Computed values

| Compound | Space group | Functional | Result |
|---|---|---|---|
| Gd6Al2GeS14 | P3, #143 | DFT (r2SCAN) | net magnetic moment μ 0.00 Bohr magnetons per atom |
| Na2Sn(PO4)2 | P-3, #147 | r²SCAN shifted to the HSE06 gap | n_o(589 nm) 1.58; RI at 589 nm (along c) 1.60 |